Calculated properties

With transition-state theory on r2SCAN-D4//PBE0-D3(BJ), we obtain for the gas-phase reaction SiMe(NMe2)3 + HF → SiF(NMe2)3 + CH4 (remark: not checked against measurements; the barrier from the reactants' complex may be much higher) a log10 of the pseudo-first-order rate constant in s⁻¹ at 100 Pa of co-reactant and 200 °C of -12.5, a log10 of the pseudo-first-order rate constant in s⁻¹ at 100 Pa of co-reactant and 300 °C of -10.0 and a log10 of the pseudo-first-order rate constant in s⁻¹ at 100 Pa of co-reactant and 400 °C of -8.2.